Task: estimate the GFN1-xTB (tight binding) result for GeSi11 (Cm) (-0.8% biaxial strain in the (001) plane).
Answer: volume per atom 22.0 Å³ per atom

Q: What does DFT (LDA) give for Hg$_4$SeTe$_3$ (P$\bar{4}$3m, no. 215)?
A: The lowest zone-center optical phonon frequency (negative if imaginary) is 18.13 cm-1.

Q: What does DFT (PBEsol) give for lepidocrocite (HFeO2) (Cmcm) (at 10 GPa) (remark: not the ground state; doubtful: it relaxed to a cell whose proportions differ from the given one's by over 8%)?
A: The net spin moment is 0.25 μB per atom.

Task: estimate the r²SCAN0 result for MgPbSe$_2$ (R3m, no. 160).
Answer: calculated energy band gap 2.46 eV

Task: estimate the DFT (PBE) result for γ-tin(IV) nitride (external pressure of 6 GPa).
Answer: CBM effective mass 0.10 m_0

Q: What does DFT (PBEsol) give for TaCu (R-3m) (+1.5% biaxial strain in the (0001) plane)?
A: The cell parameter a is 2.801 Å, the length of lattice vector c is 13.56 Å, the density is 13.21 g/cc, the mean nearest-neighbour distance is 2.780 Å, the min. Ta–1NN distance is 2.780 Å and the longest center-to-vertex distance in the Ta coordination polyhedron is 2.801 Å.

Task: estimate the PET-OMAD-S+D3(BJ) (machine-learned potential) result for zinc-blende ZnS (F-43m) (+2% biaxial strain in the (111) plane, other dimensions held).
Answer: energy difference ΔE with respect to the unstrained lattice 8.787 meV/atom and ⟨σ$_∥$⟩ (tension positive) 3.591 GPa

Q: What does r²SCANh give for O$_8$ScSi$_2$Ta (I$\bar{4}$m2, no. 119) (+1.5% (110) biaxial strain)?
A: The calculated energy band gap is 4.92 eV.

Q: What does DFT (PBEsol) give for orthorhombic MgSiN2 (Pna21) (+2% biaxial strain in the (010) plane)?
A: The volume per atom is 10.9 Å³ per atom.

Task: estimate the DFT (PBEsol) result for BiO$_6$Sr$_2$Ta (R$\bar{3}$, no. 148) (+1% (0001) biaxial strain) (remark: without LO-TO splitting).
Answer: highest Γ-point phonon frequency 743 cm-1

Q: What does HSE06@PBE give for Al$_3$InO$_6$ (R3, no. 146)?
A: The calculated minimum vertical band gap is 5.255 eV.

Q: What does DFT (LDA) give for OsCoSb4 (P2/m) (+2% biaxial strain in the (001) plane) (remark: doubtful)?
A: The average DOS within approximately ±0.2 eV of the Fermi level is 0.215 states/eV per atom.

Task: estimate the RPBE result for Ge$_3$N$_8$Si$_3$ (R$\bar{3}$m, no. 166) (+1% (0001) biaxial strain).
Answer: CBM effective mass 0.30 m_0

Task: estimate the DFT (PBE) result for cubic calcium fluoride (-0.5% (001) biaxial strain).
Answer: calculated energy band gap 7.14 eV
In experiments on unstrained CaF2 (fluorite, Fm-3m), the band gap is 12.0 eV.

Task: estimate the DFT (PBE) result for stannite copper zinc tin sulfide (-3% uniaxial strain parallel to [001]).
Answer: energy difference ΔE with respect to the unstrained lattice 2.907 meV/atom and uniaxial stress σ (positive in tension) -1.432 GPa

Task: estimate the DFT (PBEsol) result for a nanosheet of GeMnP$_2$S$_6$ (same cell size and shape as MnP$_2$GeSe$_6$).
Answer: net spin moment 0.50 μB per atom

Task: estimate the DFT (PBEsol) result for BrI$_2$PbRb (Pmmm, no. 47) (external pressure of 1.5 GPa).
Answer: hole effective mass (harmonic mean over directions) 0.316 m_0

Task: estimate the SevenNet-l3i5 (machine-learned potential) result for CaBe2CS (P3m1) (+2.4% biaxial strain in the (0001) plane).
Answer: energy difference ΔE with respect to the unstrained lattice 9.826 meV/atom and ⟨σ$_∥$⟩ (tension positive) 4.786 GPa

Task: estimate the HSE06@PBE result for CdZnTe2 (P-4m2) (-1.6% uniaxial strain along [001]).
Answer: calculated energy band gap 1.49 eV

Q: What does SevenNet-0 (machine-learned potential) give for CoPtSi$_2$Ti$_2$ (P2$_1$/m, no. 11)?
A: The lowest zone-center optical phonon frequency (negative if imaginary) is 80.31 cm-1.

Q: What does PET-MAD-S 1.6 (machine-learned potential) give for B$_2$NbTi (P4/mmm, no. 123) (same cell size and shape as TiNbC$_2$)?
A: The bulk elastic modulus is 260 GPa.

Task: estimate the DFT (PBE) result for HfZrW4 (F-43m) (+3% biaxial strain in the (001) plane).
Answer: volume per atom 19.1 Å³ per atom

Task: estimate the PET-OMat-S (machine-learned potential) result for MnRbTe$_2$ (I$\bar{4}$m2, no. 119) (under biaxial strain of +3% in the (001) plane, other dimensions fixed).
Answer: energy difference ΔE with respect to the unstrained lattice 8.050 meV/atom and ⟨σ$_∥$⟩ (tension positive) 1.158 GPa

Task: estimate the DFT (PBE) result for FeNiN (P4/mmm) (+1.5% biaxial strain in the (001) plane, other dimensions held).
Answer: average DOS within approximately ±0.2 eV of the Fermi level 0.779 states/eV per atom, average Fermi velocity 2.550 10⁵ m/s, spin polarization near E$_F$ -11.82 %, maximum local spin moment 2.353 Bohr magnetons, energy difference ΔE with respect to the unstrained lattice 5.403 meV/atom and ⟨σ$_∥$⟩ (tension positive) 6.656 GPa